DFT results

According to r2SCAN+rVV10, Ba3HfS5 (I4/mcm, #140) has an effective hole mass parallel to the ab plane of 1.6 m_0 and a hole effective mass along [001] of 0.41 m_0.

According to r2SCAN, Y2ScAgN (P4/mmm, #123) has a calculated band gap E_g of 0.0 eV.